Si(100)-(2×1), with one NH2 and one H on each dimer, and every NH2 on the same side of the row, band of the rock of NH2 bonded to Hf and Si (one mode per cell) at the reacting site after the step N-H* + HfCl4 → N-HfCl3* + HCl, 1.2 nm² cell
functional: r2SCAN+rVV10
remark: the product may have lower forms
harmonic wavenumber: 576 cm-1
harmonic wavenumber with D in place of H: 480 cm-1

α-quartz SiO2, interstitial B, charge -1, C1 symmetry, local vibrational mode: the 2nd highest of 2, an asymmetric Si-B-Si stretch, in a phonon gap
functional: DFT-r2SCAN
remark: its lab check passed, but had no case like this
harmonic wavenumber: 928 cm-1
harmonic wavenumber (¹⁰B in place of ¹¹B at the defect's B): 959 cm-1

hydroxylated (-111) face of monoclinic-phase HfO2 with singly coordinated OH at 2.3 nm⁻² and bridging OH at 2.3 nm⁻², band of the O-H stretch of hydrogen-bonded OH bonded to two Hf (the higher in wavenumber of 2 such; one mode per cell) at the reacting site after the step O-H* + Hf(OMe)4 → O-Hf(OMe)3* + MeOH, A_cell = 1.3 nm²
functional: DFT-PBEsol
remark: such values missed their lab check in r2SCAN+rVV10; the product may have lower forms
harmonic wavenumber: 3221 cm-1

clean β-Si3N4(0001) surface, band of the umbrella of CH3 bonded to C (mixed with the wag of CH2 bonded to C and N; 6 modes per cell) at the reacting site after the step Hf(NEtMe)4 → Hf(NEtMe)3* + NEtMe*, A_cell = 1.5 nm²
functional: DFT-PBEsol
remark: such values missed their lab check in r2SCAN+rVV10; the product may have lower forms
harmonic wavenumber (intensity-weighted mean): 1315 cm-1

OH-terminated 4H-SiC(0001) (one OH per surface Si atom), band of the antisymmetric C-H stretch of CH3 bonded to Si (6 modes per cell) at the reacting site after the step O-H* + SiMe3(NMe2) → O-SiMe3* + HNMe2, A_cell = 1.0 nm²
functional: rev-vdW-DF2
remark: an idealized termination; the product may have lower forms
harmonic wavenumber (intensity-weighted mean): 3015 cm-1